clean TiN(100) surface, ordered monolayer of the alcohol C18H38O (R-OH → RO* + ½ H2, R = octadecyl), 3.2 molecules per nm², 2 per cell by optB88-vdW on rev-vdW-DF2 geometries (remark: not checked against measurements; noisy by about 0.05 eV) => work function of the bare surface 3.20 eV
Si substituting for Co at the coincidence interface of B20 CoSi(001) with Ta-terminated WC-type TaN(0001), one antisite atom per 1.54 nm², matched at 8:21 surface cells, rotated by 0°, TaN strained by -0.5% and -1.5% by r²SCAN (remark: not checked against measurements; an idealized interface, with no sites tried inside the TaN; r2SCAN probably overstates its magnetism; the host has moments that may be an artifact; the interface was relaxed in a higher electronic state) => minimum segregation energy over all sites, relative to a substitutional site in bulk CoSi (negative if bound) -1.64 eV
gas-phase dissociative ionization e⁻ + SeMe(NHtBu) → SeMe + NHtBu⁺ (rearranged) + 2 e⁻ by B2GP-PLYP-D3(BJ)//ωB97X-D3(BJ) (remark: not checked against measurements) => 0 K thermochemical threshold energy 7.19 eV
amorphous indium gallium oxide with an atomic In:Ga ratio of 1:1, O atom (bonded to 1 In and 2 Ga; 3.63 Å from the defect) at an O vacancy holding one H (charge -1; as H on metal; the missing O was bonded to 1 In and 2 Ga; nearest metals Ga at 1.7 Å, In at 2.0 Å, Ga at 3.0 Å, Ga at 3.5 Å and Ga at 3.5 Å) by HSE06 on r2SCAN geometries (remark: such values missed their lab check; a learned potential made the glass; it may ionize in a larger cell; metals trap two of the electrons, and in HSE06 such forms are almost never as stable as charge +1; includes a lasting rearrangement of the glass) => ¹⁷O quadrupolar coupling constant C_Q 4.57 MHz
reaction MoH2Cp2(g) + 5 SiH2I2(g) → MoSi2(s) + 2 cyclo[CH(SiI3)CHCHCHCH](g) + SiI4(g) + 6 H2(g) by RPBE//rev-vdW-DF2 (remark: this method missed its lab check, putting depositions too far uphill) => electronic contribution to the reaction energy -0.96 eV, reaction free energy at 200 °C with each gas at 1 bar -2.32 eV, reaction free energy at 300 °C with each gas at 1 bar -2.57 eV, reaction free energy at 400 °C with each gas at 1 bar -2.84 eV
an O vacancy with added H near the interface of amorphous HfO2 on amorphous SiO2, 1.5 Å into the amorphous SiO2 from interface 1 by HSE (remark: one site in one model; the passivant doesn't stay bonded at the defect; its depth differs with its charge; not checked against measurements) => binding energy (positive if bound) relative to interstitial H 4.0 Å into the amorphous SiO₂, Fermi level at the VBM of amorphous HfO₂ 0.17 eV
amorphous 2:1:2 indium-gallium-zinc oxide, Zn atom (bonded to 4 O; 3.53 Å from the defect) at an O vacancy holding one H (charge -1; as H on metal; the missing O was bonded to 2 In and 2 Zn; nearest metals In at 2.0 Å, Zn at 2.0 Å, In at 2.1 Å, Zn at 2.3 Å and Ga at 3.4 Å) by LAK on r2SCAN geometries (remark: such values missed their lab check; a learned potential made the glass; it may ionize in a larger cell; metals trap two of the electrons, and in HSE06 such forms are almost never as stable as charge +1) => nuclear quadrupole coupling constant C_Q of ⁶⁷Zn -9.4 MHz
dissociation step *SiH₃SiH₂ → *SiH₃ + *SiH₂ on the (0001) facet of Ti₅Si₃ terminated by both Si and Ti by harmonic transition-state theory on rev-vdW-DF2 (remark: this method missed its lab check on barriers; the program warned about an electronic state; an earlier saddle may be higher) => log10 of the forward rate constant in s⁻¹ at 200 °C 7.2, log10 of the forward rate constant in s⁻¹ at 300 °C 8.2, log10 of the forward rate constant in s⁻¹ at 400 °C 8.9, log10(k_rev/s⁻¹) at 300 °C, per site at unit coverages -0.2